Simulation summary

| Compound | Symmetry | System | experiment | Theory | Calculated VBM–CBM gap [eV] |
|---|---|---|---|---|---|
| Rb2ZnO2 | I4/mmm | - | - | HSE06 | 3.36 |
| Ag2Cu | P4/mmm | - | - | HSE06 | 0.00 |
| Sn2TiSe6 | R-3 | - | - | LDA | 0.00 |
| Mg3V2O8 | Cmce | -0.5% biaxial strain in the (001) plane | unstrained Mg3V2O8 (Cmce): optical gap 3.85 eV (fundamental absorption boundary, optical absorption) | GAM | 3.14 |